First-principles data

Formula; Space group; Case; Method; Remark; Result
bare RuAl(110); -; "surface Ru atom (bonded to 6 Al and 4 Ru, and to Cl of the adsorbate; 0.2 Å above the adsorbate-free surface's top heavy atom; one of 4 alike) beside intact adsorbed MoCl5, coverage 1.00 per nm²"; RPBE ΔSCF on r2SCAN+rVV10 geometries; "its lab check passed, but had no case like this; its calibration, in a metal, may not carry over; at best metastable, as a reacted form is lower"; BE(Ru 3d5/2) relative to the Fermi edge with single-line experimental calibration 279.00 eV
reactant complex of the gas-phase ligand exchange Al(CH3CH(CH3)O)(CH3)2 + SiH3N(CH3)2 → Al(N(CH3)2)(CH3)2 + SiH3OCH(CH3)2; -; singlet state; PW6B95-D3(BJ)//ωB97X-D3(BJ); not checked against measurements; H_rel (298 K, separated reactants as zero) -106.7 kJ mol⁻¹
wet-etch step in which aqueous OH⁻ breaks the Ge-Si bond of the SiGe cluster model Ge(SiH₃)₂F-SiH₃; -; associative pathway, 3 additional explicit waters, etchant concentration 1 mol/L; r2SCAN-D4/SMD//B3LYP-D4; "this method missed its lab check; the change with temperature is unreliable; ωB97M-V's barriers for Ge and SiGe are far above those from measured etch rates"; lg(k/s⁻¹) per bond from Eyring theory at 80 °C and c(etchant) = 1 mol/L -5.1
Hf-doped rutile TiO₂ (1 Hf replacing Ti in 8 formula units); -; (101) film coherently strained to MoO₂, space group P1; PBEsol; "not checked against measurements; for one orientation of the dopants"; "strain energy relative to the unstrained cell 52.9 meV per formula unit; average in-plane stress (tensile positive) 7.3 GPa; in-plane epitaxial strain applied through basal lattice constant a (positive for tension) 4.63 %; in-plane misfit strain from the c lattice constant (tensile positive) -6.83 %"
diamond-cubic Ge; Fd-3m; Bi on Ge's site, charge +1; PBEsol; the host's gap nearly or wholly closes in this functional; stretching force constant between bismuth and each of its 4 nearest germanium atoms 6.2 eV/Å²
dissociative electron ionisation of an isolated CF₃SF₅ molecule into SF₅⁺, neutral CF₃ and 2 outgoing electrons; -; parent molecule: trifluoromethylsulfur pentafluoride; PBE0-D3(BJ)//ωB97X-D3(BJ); not checked against measurements; thermochemical threshold at 0 K 12.27 eV
cubic Mo; Im3̄m; jump of one solute Re atom into a neighboring Mo vacancy, d = 2.73 Å, Δ(x, y, z) = (0.5, 0.5, 0.5) in fractional coordinates; RPBE + a wind-force scattering model; "the same calculation in r2SCAN missed its lab check; the scattering model may not suit this case; its sign is often wrong in transition metals"; wind effective valence times resistivity, K, with the current parallel to the atomic jump (negative sign for a wind force along the electron flow) 51 uOhm cm
alpha-quartz SiO2; P3221; interstitial O, net spin 1 μB at charge +1 and 0 μB at charge 0, in a metastable form at charge +1; r2SCAN; "from an extrapolated curve; such barriers missed their lab check, and real ones can be far lower"; "height of the crossing point above the initial-state minimum in the configuration coordinate diagram, hole capture at q = 0 0.26 eV; Marcus activation energy for hole capture by the defect in charge state 0 0.29 eV"